Calculated properties

bare copper(111), reaction [C2H2N3]* + HfCl4 → Cl* + [C2H2N3]HfCl3* at a full inhibitor layer of 1,2,4-triazole (bound by triazole → C2H2N3* + ½ H2; 5.4 per nm²), 1.48 nm² surface unit cell / optB88-vdW//r2SCAN+rVV10 (remark: not checked against measurements; the top may be a constrained point on the way into the layer) / E$_{TS}$ relative to the separated reactants: -0.51 eV
tetragonal moly disilicide (I4/mmm, No. 139), free-standing (110) nanofilm (thickness 1.13 nm), 5 layers of atoms, upper face decorated with ordered fluorine adatoms at an areal density of 5.6 nm⁻² / r2SCAN (remark: not checked against measurements) / [E(slab + n F) − E(slab) − (n/2) E(F$_2$)]/n without ZPE: -3.75 eV
am-InGaZnO$_4$, O atom (bonded to 1 In, 1 Ga and 2 Zn; to 2 In and 2 Zn without the defect; 3.63 Å from the defect) at an O vacancy (charge 0; the missing O was bonded to 2 In, 1 Ga and 1 Zn; nearest metals In at 2.1 Å, Zn at 2.2 Å, In at 2.3 Å, Ga at 2.4 Å and Zn at 3.3 Å) / HSE06 on r2SCAN geometries (remark: such values missed their lab check; a learned potential made the glass) / ¹⁷O quadrupolar coupling constant C_Q: -1.72 MHz
reaction Ti(N(CH3)2)Cl* → TiCl* + N(CH3)2* on Si-terminated C49-TiSi2(021) (axes a < c < b) / RPBE//rev-vdW-DF2 (remark: this method puts whole depositions too far uphill) / reaction energy E$_{rxn}$, non-interacting separate adsorbates: -0.23 eV
SiO$_2$(101) (α-cristobalite, single SiOH: 4.9 nm⁻²), Ti atom (in C12H33N4Ti; bonded to 4 N, and to O of the surface) of reacted Ti(NEtMe)4 (turned into C12H33N4Ti (with H from the slab, on O)), surface coverage 0.61 nm⁻² / r2SCAN on r2SCAN+rVV10 geometries (remark: other products may be lower) / initial-state Bader charge of Ti (no core hole): 2.11 e / Bader charge of Ti with the core hole (hole charge included): 1.83 e / Bader electrons gained by the adsorbate upon core-hole creation (overestimates the charge transfer): 0.19
(2×2)-O/Ru(0001) (0.25 ML, hcp hollow), Si atom (bonded to 3 H and N; Si-N 1.74 Å; one of 2 alike) of intact adsorbed trisilylamine, surface coverage 0.99 nm⁻² / r2SCAN+rVV10 (remark: at best metastable, as a reacted form is lower) / smallest bonded Si–H distance: 1.47 Å / longest Si–H bond length: 1.57 Å / Δz above the uppermost heavy atom of the adsorbate-free surface: 1.8 Å
CH3CHC adsorbed on Al-terminated Al3Ta(110) / rev-vdW-DF2 / q$_{ads}$ (Bader): -1.64 e / Δφ on adsorption at 1.4 nm² per adsorbate: -0.16 eV / wavenumber of the stiffest harmonic adsorbate mode: 2999 1/cm
β-Si3N4(0001) with 6.0 NH2 and 6.0 NH per nm², reaction N-H* + N-SiH3* → (N)2SiH2* + H2 (later ligand exchange; following N-H* + SiH3(NiPr2) → N-SiH3* + HNiPr2; the grafted Si is bonded to one NH of the surface), 1.50 nm² cell / transition-state theory on ωB97M-V//r2SCAN+rVV10 with a CCSD(T) cluster correction (remark: r2SCAN+rVV10 missed its lab check on barriers) / log₁₀ of the first-order rate constant for barrier crossing at 100 °C, in s⁻¹: -19.2 / log₁₀ of the first-order rate constant for barrier crossing at 200 °C, in s⁻¹: -12.8 / log₁₀ of the first-order rate constant for barrier crossing at 300 °C, in s⁻¹: -8.6 / log₁₀ of the first-order rate constant for barrier crossing at 400 °C, in s⁻¹: -5.6